Computed values

compound & symmetry & functional & result \\
\hline
Rb3LuP2 & Ibam, orthorhombic & r2SCAN+rVV10 & mean Bader basin volume (Rb) 32.2 Å³; mean Bader basin volume (Lu) 17.1 Å³; mean Bader basin volume (P) 48.4 Å³ \\
LaTi6O12 & Cm, monoclinic & r2SCAN+U & mean Bader basin volume (La) 22.0 Å³; mean Bader basin volume (Ti) 7.3 Å³; mean Bader basin volume (O) 12.9 Å³ \\
ordered K1.5Na0.5AmO3 & C2/c, monoclinic & r2SCAN & mean Bader basin volume (K) 18.8 Å³; mean Bader basin volume (Na) 8.6 Å³; mean Bader basin volume (Am) 16.4 Å³; mean Bader basin volume (O) 16.1 Å³ \\
RbCrSnCl6 & P312, trigonal & r2SCAN+U+rVV10 & mean Bader basin volume (Rb) 28.6 Å³; mean Bader basin volume (Cr) 9.2 Å³; mean Bader basin volume (Sn) 22.8 Å³; mean Bader basin volume (Cl) 33.0 Å³ \\
ScCo2NiB & P4/mmm, tetragonal & r2SCAN & mean Bader basin volume (Sc) 10.1 Å³; mean Bader basin volume (Co) 13.3 Å³; mean Bader basin volume (Ni) 13.4 Å³; mean Bader basin volume (B) 7.8 Å³ \\
Rb2TlHoF6 & I4/m & r2SCAN & mean Bader basin volume (Rb) 28.1 Å³; mean Bader basin volume (Tl) 29.1 Å³; mean Bader basin volume (Ho) 12.9 Å³; mean Bader basin volume (F) 17.8 Å³ \\
Fe2NiPdN & P4/mmm & r2SCAN & mean Bader basin volume (Fe) 9.9 Å³; mean Bader basin volume (Ni) 10.4 Å³; mean Bader basin volume (Pd) 17.6 Å³; mean Bader basin volume (N) 8.4 Å³ \\
La4AlSi & R3m & r2SCAN & mean Bader basin volume (La) 30.5 Å³; mean Bader basin volume (Al) 31.8 Å³; mean Bader basin volume (Si) 33.0 Å³ \\